{"formula": "Na₃HF₂", "sg": "Immm", "xc": "r²SCAN", "me* (DOS) [m0]": 0.72, "effective density of states in the conduction band at room temperature [cm⁻³]": 1.5e+19, "ΔE to next CB [eV]": 2.78, "hole effective mass mh* [m0]": 3.5, "m*_DOS,h [m0]": 13, "effective density of states at the valence band edge at room temperature [cm⁻³]": 1.1e+21}
{"formula": "MgLuCsSe₃", "sg": "Cmcm", "xc": "r2SCAN+rVV10", "average Bader charge of Cs [e]": 0.81, "average Bader charge of Lu [e]": 1.92, "average Bader charge of Mg [e]": 1.63, "average Bader charge of Se [e]": -1.46}
{"formula": "RbAg2AsSe4", "sg": "I222", "xc": "HSE", "calculated VBM–CBM gap [eV]": 0.73}
{"formula": "Cu₃Pt₂", "sg": "R3̄m", "xc": "r²SCAN", "density of states at the Fermi level [per eV per atom]": 0.36}
{"formula": "C₉H₁₈AgClN₆S₃", "sg": "R3c", "xc": "r2SCAN+rVV10", "VB1–VB2 splitting [eV]": 0.19}
{"formula": "Al₃Cu₂Hf₃", "sg": "Cmcm", "xc": "r²SCAN", "Hf 5d orbital occupancy per atom": 3.1, "centre of gravity of the occupied Hf 5d states with respect to the Fermi energy [eV]": -1.83, "Cu 3d orbital occupancy per atom": 9.6, "centre of gravity of the occupied Cu 3d states with respect to the Fermi energy [eV]": -3.71, "Al 3p orbital occupancy per atom": 2.5, "centre of gravity of the occupied Al 3p states with respect to the Fermi energy [eV]": -2.70}
{"formula": "In₄Mg₄La₃", "sg": "Immm", "xc": "r²SCAN", "bare conduction-electron plasma energy Ep [eV]": 2.41, "unscreened plasma energy (minimum over polarisation directions) [eV]": 1.72, "lowest plasmon energy [eV]": 11.56, "plasmonic figure of merit −ε′/ε″ at 633 nm": 0.05, "fraction of incident sunlight absorbed by an opaque specimen [%]": 43, "visible light transmittance of a 10 nm film [%]": 18}
{"formula": "C9H10NO9Sm", "sg": "P-1", "xc": "r2SCAN+rVV10", "remark": "4f levels left out", "E above hull [meV atom⁻¹]": 120, "crystallographic density Dx [g/cm^3]": 2.35}
{"formula": "Rh₂MgCaGe₂", "sg": "P4mm", "xc": "r²SCAN", "3d-projected local density of states at the Fermi level per eV per calcium atom": 0.41, "4d-projected local density of states at the Fermi level per eV per rhodium atom": 0.36, "4s-projected local density of states at the Fermi level per eV per germanium atom": 0.065, "4p-projected local density of states at the Fermi level per eV per germanium atom": 0.39}
{"formula": "MgAl7", "sg": "Fm-3m", "xc": "r²SCAN", "intraband plasma frequency [eV]": 9.85, "Fermi-surface rms average of vF [×10⁵ m/s]": 13.8, "product of electrical resistivity ρ and carrier mean free path λ [×10⁻¹⁶ Ω m²]": 7.31}
{"formula": "InLa₅", "sg": "Cmmm", "xc": "r²SCAN", "first-neighbor distance r(La–La) [angstrom]": 3.55, "dNN(La–In) [angstrom]": 3.56}
{"formula": "CuBaSi₂", "sg": "Pmmn", "xc": "r²SCAN", "dNN(Cu–Si) [angstrom]": 2.41, "dNN(Ba–Si) [angstrom]": 3.27}